Calculations on the gas-phase reaction InH2 → InH + H with r2SCAN-D4//PBE0-D3(BJ) (remark: not checked against measurements) yield a bond dissociation energy at 298 K (as an enthalpy) of 158.0 kJ mol⁻¹.
Calculations on the gas-phase reaction Ni(PF3)3 → Ni(PF3)2 + PF3 with ωB97M(2)//PBE0-D3(BJ) (remark: this method missed its lab check) yield a bond dissociation energy at 298 K (as an enthalpy) of 167.5 kJ mol⁻¹.
Calculations on the gas-phase reaction Si(iBu)(OMe)3 → Si(OMe)3 + iBu with PBE0-D3(BJ) yield a bond dissociation energy at 298 K (as an enthalpy) of 376.2 kJ mol⁻¹ and a reaction entropy change at 298 K, 1 bar of 207 J/(mol K).
With CCSD(T)//PBE0-D3(BJ), we obtain for the gas-phase reaction CoI → Co + I (remark: spin-orbit coupling is treated only roughly; a large T1 diagnostic) a bond dissociation energy at 298 K (as an enthalpy) of 213.8 kJ mol⁻¹.
With ωB97M(2)//PBE0-D3(BJ), we obtain for the gas-phase reaction RhCp(CO)(NMe3) → RhCp(NMe3) + CO (remark: not checked against measurements) a bond dissociation energy at 298 K (as an enthalpy) of 238.0 kJ mol⁻¹.
With r2SCAN-D4//PBE0-D3(BJ), we obtain for the gas-phase reaction AlMe2(NEt2) → AlMe2 + NEt2 (remark: not checked against measurements) a bond dissociation energy at 298 K (as an enthalpy) of 361.8 kJ mol⁻¹.
With ωB97M-V//PBE0-D3(BJ), we obtain for the gas-phase reaction GeMe3(GeH3) → GeMe3 + GeH3 a bond dissociation energy at 298 K (as an enthalpy) of 288.1 kJ mol⁻¹, a ΔG_rxn at 298 K and 1 bar of 239 kJ mol⁻¹, a ΔG_rxn at 500 K and 1 bar of 205 kJ mol⁻¹ and a ΔG_rxn at 700 K and 1 bar of 172 kJ mol⁻¹.
Calculations on the gas-phase reaction ZnMe(OH) → ZnMe + OH with CCSD(T)//PBE0-D3(BJ) (remark: not checked against measurements) yield a bond dissociation energy at 298 K (as an enthalpy) of 438.9 kJ mol⁻¹.
Calculations on the gas-phase reaction BMe(NH2)2 → BMe(NH2) + NH2 with r2SCAN-D4//PBE0-D3(BJ) (remark: not checked against measurements) yield a bond dissociation energy at 298 K (as an enthalpy) of 501.4 kJ mol⁻¹.
Calculations on the gas-phase reaction HfMe2 → HfMe + Me with PBE0-D3(BJ) (remark: not checked against measurements; spin-orbit coupling is treated only roughly) yield a bond dissociation energy at 298 K (as an enthalpy) of 302.1 kJ mol⁻¹ and a reaction entropy change at 298 K, 1 bar of 133 J/(mol K).
Calculations on the gas-phase reaction CI → C + I with ωB97M-V//PBE0-D3(BJ) yield a bond dissociation energy at 298 K (as an enthalpy) of 251.7 kJ mol⁻¹, a ΔG_rxn at 298 K and 1 bar of 222 kJ mol⁻¹, a ΔG_rxn at 500 K and 1 bar of 201 kJ mol⁻¹ and a ΔG_rxn at 700 K and 1 bar of 181 kJ mol⁻¹.
Calculations on the gas-phase reaction HfF3(OH) → HfF3 + OH with CCSD(T)//PBE0-D3(BJ) (remark: not checked against measurements) yield a bond dissociation energy at 298 K (as an enthalpy) of 563.0 kJ mol⁻¹.
Calculations on the gas-phase reaction WCl5(OSiMe3) → WCl5 + OSiMe3 with PBE0-D3(BJ) (remark: not checked against measurements; spin-orbit coupling is treated only roughly) yield a bond dissociation energy at 298 K (as an enthalpy) of 330.0 kJ mol⁻¹ and a reaction entropy change at 298 K, 1 bar of 188 J/(mol K).
With ωB97M(2)//PBE0-D3(BJ), we obtain for the gas-phase reaction CoCl2(NCMe) → CoCl2 + MeCN (NCMe: acetonitrile) (remark: this method missed its lab check) a bond dissociation energy at 298 K (as an enthalpy) of 79.1 kJ mol⁻¹.
With ωB97M(2)//PBE0-D3(BJ), we obtain for the gas-phase reaction Mg(SiMe3)2 → Mg(SiMe3) + SiMe3 (remark: not checked against measurements) a bond dissociation energy at 298 K (as an enthalpy) of 223.2 kJ mol⁻¹.
With CCSD(T)//PBE0-D3(BJ), we obtain for the gas-phase reaction WF3 → WF2 + F (remark: spin-orbit coupling is treated only roughly; a ground state's spin is unsure) a bond dissociation energy at 298 K (as an enthalpy) of 519.7 kJ mol⁻¹.